First-principles data

Calculations on ZrNb2Mn3 (space group P4/mmm) with DFT (r2SCAN) yield a volume of 16.6 Å³/atom. With DFT (r2SCAN), we obtain for NaNiUS4 (space group P2_1/m, No. 11) a states at Fermi level with spin-orbit coupling of 0.48 per eV per atom. Calculations on TaRu2P (space group Pnma, No. 62) with DFT (r2SCAN) yield an absorption of a small sphere in water (400 to 700 nm) of 6.4 μm²/μm³ and an absorption of a small sphere in water (700 to 1350 nm) of 2.0 μm²/μm³. With r²SCAN+rVV10, we obtain for Ba3SiO (space group Pm-3m, No. 221) a mean Bader basin volume (Ba) of 28.4 Å³, a mean Bader basin volume (Si) of 51.5 Å³ and a mean Bader basin volume (O) of 15.1 Å³. Calculations on SnTaO3 (space group C2) with DFT (r2SCAN) yield an electrons per atom (filled shells, Sn 5s) of 1.5, a band centre from the Fermi level (filled shells, Sn 5s) of -6.18 eV, an electrons per atom (filled shells, Sn 5p) of 1.8, a band centre from the Fermi level (filled shells, Sn 5p) of -2.49 eV, an electrons per atom (filled shells, Ta 5d) of 2.3 and a band centre from the Fermi level (filled shells, Ta 5d) of -5.68 eV. With DFT (r2SCAN), we obtain for Co3NiAs4 (space group Pm, No. 6) a mean Bader charge (Co) of 0.21 e, a mean Bader charge (Ni) of 0.15 e and a mean Bader charge (As) of -0.20 e. With r²SCAN shifted to the HSE06 gap, we obtain for beta-B6O a refractive index at 589 nm (along a) of 2.39, a refractive index at 589 nm (along b) of 2.49 and a refractive index at 589 nm (along c) of 2.41. Calculations on Sr2Ag2Ge (space group C2/c) with DFT (r2SCAN) yield a volume of 25.8 Å³/atom. With DFT (r2SCAN), we obtain for Ta2VW5 (space group I4/mmm, No. 139) a nearest neighbours (Ta–W) of 2.75 Å, a nearest neighbours (V–W) of 2.75 Å and a nearest neighbours (W–W) of 2.75 Å. With DFT (r2SCAN), we obtain for Ca3MgAl8 (space group R3m) a nearest neighbours (Al–Al) of 2.76 Å, a nearest neighbours (Ca–Al) of 3.22 Å and a nearest neighbours (Mg–Al) of 3.23 Å. Calculations on Fe4OF7 (space group P2_1, No. 4) with r²SCAN+U yield a Curie Weiss temperature of -359 K. With DFT (r2SCAN), we obtain for Fe4CoIr5 (space group Pmmm, No. 47) a log moment slope with log volume of 0.67 and a hydrostatic bulk modulus of 250 GPa. With hybrid DFT (HSE06), we obtain for Cs2PbPdCl6 (space group Fm-3m) a computed band gap of 1.55 eV. Calculations on Eu2BN2I (space group P21/m) with DFT (r2SCAN) yield a net moment of 2.33 μB/atom. With r²SCAN+rVV10, we obtain for C30H40Br2O2S2 (space group P-1) a field gradient Vzz (O) of 17.3 ×10²¹ V/m², a field gradient's asymmetry (O) of 0.74, a quadrupole coupling size (O) of 10.7 MHz, a highest NQR line (O) of 2.95 MHz, a field gradient Vzz (S) of 16.1 ×10²¹ V/m² and a field gradient's asymmetry (S) of 0.62. With DFT (r2SCAN), we obtain for Ti5VGa3 (space group P6_3/mcm, No. 193) a mean Bader charge (Ti) of 0.90 e, a mean Bader charge (V) of 0.35 e and a mean Bader charge (Ga) of -1.61 e.